Simulation summary

DD-PBE0 on HSE06 geometries predicts that the point defect Fe_Si in 4H-SiC (4H polytype, charge -2, spin 2, on the hexagonal site of Si, about Cs symmetry, nucleus: C with 3 Si at 1.81 to 1.82 Å and 1 Fe at 2.05 Å, 2.05 Å from the atom with the most spin) (remark: sensitive to the k-mesh) has an isotropic HFCC for ¹³C of -1.65 MHz, a dipolar part of the ¹³C hyperfine interaction, (A∥ − A_iso)/2 of 1.44 MHz and a net spin within the atom's Voronoi cell of 0.049 electrons.
DFT-HSE06 gives the point defect Cl_C in C (Fd3̄m, cubic) (charge -2, spin 1/2, about Cs symmetry, nucleus: C with 4 C at 1.53 to 1.55 Å, 2.34 Å from the atom with the most spin, mean of 2 alike) an isotropic HFCC for ¹³C of 37.4 MHz, a dipolar part of the ¹³C hyperfine interaction, (A∥ − A_iso)/2 of 2.54 MHz, a net spin within the atom's Voronoi cell of 0.028 electrons, a local s-channel spin population (PAW-sphere projection) of 0.005 electrons and a p-orbital spin population in the atom's PAW sphere of 0.011 electrons.